## amorphous InGaZnO4, O atom (of a hydroxyl; neighbours Ga at 2.02 Å (which has 5 O), Ga at 2.08 Å (4 O), Zn at 2.10 Å (5 O); H at 0.971 Å; 0.97 Å from the defect) at an O vacancy holding two H (charge +2; as one H on metal and a hydroxyl; the missing O was bonded to 1 In and 2 Ga; nearest metals Ga at 1.9 Å, Ga at 2.1 Å, In at 2.3 Å, Zn at 2.9 Å and Zn at 3.1 Å)
HSE06 ΔSCF on r2SCAN geometries results
remark: a learned potential made the glass; includes a lasting rearrangement of the glass; without the cell's charged background, about 0.2 eV higher per unit of positive charge
O 1s core-level binding energy shift relative to the O average in the defect-free film: 1.88 eV